Simulation summary

## 1T-stannic selenide, ultrathin sheet, 4 layers
r²SCAN+rVV10 results
E_vac − E_VBM: 6.19 eV

## HfZrSi2O8 (I-4), neutral Hf-on-Si antisite (site 1 of 2), 24-atom cell, from the pure elements
SevenNet-l3i5 (machine-learned potential) results
defect formation enthalpy ΔHf: -1.30 eV

## NbCoSn half-Heusler (110) surface, 6.2 Å film
PBEsol results
work function Φ: 4.39 eV

## In2AlNSb2 (P3m1), (11-20) surface, 8.3 Å film
PBEsol results
surface formation energy: 0.20 J m⁻²

## Bi₂InSbS₆ (Cm), ultrathin sheet, 1 layer
HSE06@PBE results
calculated Eg^dir: 2.243 eV

## O3-lithium cobalt dioxide (112̄0) surface, 7.1 Å film
LDA results
calculated E_gap: 0.00 eV

## SnGeSe₂ (P2₁/m), ultrathin sheet, 3 layers
LDA results
me*: 0.19 m_0

## InAl₃N₃P (Cm), neutral N vacancy (VN) (site 2 of 3), 24-atom cell, from the pure elements
PET-MAD-S 1.6 (machine-learned potential) results
defect formation enthalpy ΔHf: 3.04 eV